Simulation summary

We ran HISS on VPbO$_2$ [R$\bar{3}$m] and found that its computed band gap is 0.00 eV.
When GeSi$_3$ [P$\bar{6}$m2] (-3% equibiaxial strain in (0001), other strain components zero) is calculated with GFN1-xTB (tight binding) (remark: doubtful: the gap is so narrow that the bands may be crossed or inverted), the computed band gap is 0.12 eV.
When Y$_2$SiS [C2/m] is calculated with hybrid DFT (HSE06), the computed band gap is 0.00 eV.
We ran HSEsol on Y$_2$Ni$_2$Cu [Immm] and found that its computed band gap is 0.00 eV.